PbSiCSn (Pmm2, orthorhombic), cell parameters taken from GeSiCSn; DFT (LDA); DOS near EF (about ±0.2 eV): 0.239 states/eV per atom
PrCuO3 (R-3c); DFT-PBEsol; DOS near EF (about ±0.2 eV): 1.583 states/eV per atom; spin polarization P close to the Fermi level: 75.06 %; maximum site-projected spin moment: 1.504 μ_B
Ca2TaO3 (Immm, orthorhombic), under 16 GPa pressure; DFT-r2SCAN; DOS near EF (about ±0.2 eV): 0.344 states/eV per atom
CoNi5Si3 (Amm2); DFT-HSE06; DOS near EF (about ±0.2 eV): 0.220 states/eV per atom
Y3Te2Se2 (C2/m, monoclinic); r2SCAN+rVV10; DOS near EF (about ±0.2 eV): 0.272 states/eV per atom
Lu2Ni3MnGe4 (P-4m2); DFT (LDA); DOS near EF (about ±0.2 eV): 0.533 states/eV per atom; spin polarization P close to the Fermi level: -4.20 %; maximum site-projected spin moment: 1.671 μ_B
Ga4SbBi3 (R3m, rhombohedral), applied [1-100]–[0001] shear of +3.38%; DFT-PBEsol; DOS near EF (about ±0.2 eV): 0.087 states/eV per atom; energy relative to the unstrained structure: 2.194 meV per atom; shear stress τ: 0.676 GPa
AgCu (P21/m), -1.5% uniaxial strain along [001]; TM; DOS near EF (about ±0.2 eV): 0.320 states/eV per atom